Simulation summary

a collision-limit estimate on ωB97M-V//PBE0-D3(BJ) run on gas-phase reaction GaH2(OtBu) → GaH(OtBu) + H (remark: not checked against measurements) finished: log10(k∞,max/s⁻¹) at 200 °C = -19.6, log10(k∞,max/s⁻¹) at 300 °C = -13.2, log10(k∞,max/s⁻¹) at 400 °C = -8.8
a collision-limit estimate on ωB97M-V//PBE0-D3(BJ) run on gas-phase reaction SeBr2 → SeBr + Br (remark: not checked against measurements) finished: log10(k∞,max/s⁻¹) at 200 °C = -4.6, log10(k∞,max/s⁻¹) at 300 °C = -1.0, log10(k∞,max/s⁻¹) at 400 °C = 1.4
a collision-limit estimate on ωB97M(2)//PBE0-D3(BJ) run on gas-phase reaction InMe2(OH) → InMe(OH) + Me (remark: not checked against measurements) finished: log10(k∞,max/s⁻¹) at 200 °C = -11.0, log10(k∞,max/s⁻¹) at 300 °C = -5.9, log10(k∞,max/s⁻¹) at 400 °C = -2.3
a collision-limit estimate on PBE0-D3(BJ) run on gas-phase reaction ZnCl2(PH3) → ZnCl2 + PH3 (remark: not checked against measurements) finished: log10(k∞,max/s⁻¹) at 200 °C = 10.6, log10(k∞,max/s⁻¹) at 300 °C = 11.4, log10(k∞,max/s⁻¹) at 400 °C = 12.0
a collision-limit estimate on r2SCAN-D4//PBE0-D3(BJ) run on gas-phase reaction CF3Cl → CF3 + Cl (remark: not checked against measurements) finished: log10(k∞,max/s⁻¹) at 200 °C = -21.2, log10(k∞,max/s⁻¹) at 300 °C = -14.5, log10(k∞,max/s⁻¹) at 400 °C = -9.8
a collision-limit estimate on ωB97M-V//PBE0-D3(BJ) run on gas-phase reaction Pd(CO)2 → Pd(CO) + CO (remark: not checked against measurements) finished: log10(k∞,max/s⁻¹) at 200 °C = 3.4, log10(k∞,max/s⁻¹) at 300 °C = 5.7, log10(k∞,max/s⁻¹) at 400 °C = 7.3
a collision-limit estimate on CCSD(T)//PBE0-D3(BJ) run on gas-phase reaction SnH → Sn + H (remark: not checked against measurements; spin-orbit coupling is treated only roughly) finished: log10(k∞,max/s⁻¹) at 200 °C = -11.5, log10(k∞,max/s⁻¹) at 300 °C = -7.0, log10(k∞,max/s⁻¹) at 400 °C = -3.8
a collision-limit estimate on PBE0-D3(BJ) run on gas-phase reaction TeMeCl → TeCl + Me (remark: not checked against measurements; spin-orbit coupling is treated only roughly) finished: log10(k∞,max/s⁻¹) at 200 °C = -7.1, log10(k∞,max/s⁻¹) at 300 °C = -2.9, log10(k∞,max/s⁻¹) at 400 °C = 0.1
a collision-limit estimate on PBE0-D3(BJ) run on gas-phase reaction SnMe3(NHEt) → SnMe3 + NHEt (remark: not checked against measurements) finished: log10(k∞,max/s⁻¹) at 200 °C = -11.8, log10(k∞,max/s⁻¹) at 300 °C = -6.4, log10(k∞,max/s⁻¹) at 400 °C = -2.7
a collision-limit estimate on PBE0-D3(BJ) run on the gas-phase reaction V(CF3)Cl3 → VCl3 + CF3 (remark: not checked against measurements) finished: log10(k∞,max/s⁻¹) at 200 °C = 3.6, log10(k∞,max/s⁻¹) at 300 °C = 6.3, log10(k∞,max/s⁻¹) at 400 °C = 8.2
a collision-limit estimate on ωB97M(2)//PBE0-D3(BJ) run on gas-phase reaction ZrEtCl3 → ZrEtCl2 + Cl (remark: not checked against measurements) finished: log10(k∞,max/s⁻¹) at 200 °C = -37.8, log10(k∞,max/s⁻¹) at 300 °C = -28.3, log10(k∞,max/s⁻¹) at 400 °C = -21.6
a collision-limit estimate on ωB97M-V//PBE0-D3(BJ) run on the gas-phase reaction GaMe(OMe)2 → GaMe(OMe) + OMe (remark: not checked against measurements) finished: log10(k∞,max/s⁻¹) at 200 °C = -22.0, log10(k∞,max/s⁻¹) at 300 °C = -14.8, log10(k∞,max/s⁻¹) at 400 °C = -9.8
a collision-limit estimate on ωB97M-V//PBE0-D3(BJ) run on gas-phase reaction TeH(vinyl) → TeH + vinyl (remark: not checked against measurements; spin-orbit coupling is treated only roughly) finished: log10(k∞,max/s⁻¹) at 200 °C = -10.3, log10(k∞,max/s⁻¹) at 300 °C = -5.5, log10(k∞,max/s⁻¹) at 400 °C = -2.2
a collision-limit estimate on r2SCAN-D4//PBE0-D3(BJ) run on gas-phase reaction Ir(dmamp)3 → Ir(dmamp)2 + dmamp, dmamp: 1-dimethylamino-2-methyl-2-propoxo (remark: not checked against measurements; the functionals disagree widely) finished: log10(k∞,max/s⁻¹) at 200 °C = 4.8, log10(k∞,max/s⁻¹) at 300 °C = 7.9, log10(k∞,max/s⁻¹) at 400 °C = 10.1
a collision-limit estimate on CCSD(T)//PBE0-D3(BJ) run on gas-phase reaction GaCl(NMe2)2 → GaCl(NMe2) + NMe2 (remark: not checked against measurements) finished: log10(k∞,max/s⁻¹) at 200 °C = -15.0, log10(k∞,max/s⁻¹) at 300 °C = -8.9, log10(k∞,max/s⁻¹) at 400 °C = -4.7
a collision-limit estimate on PBE0-D3(BJ) run on gas-phase reaction BH3(CO) → BH3 + CO (remark: not checked against measurements) finished: log10(k∞,max/s⁻¹) at 200 °C = 1.2, log10(k∞,max/s⁻¹) at 300 °C = 4.0, log10(k∞,max/s⁻¹) at 400 °C = 5.9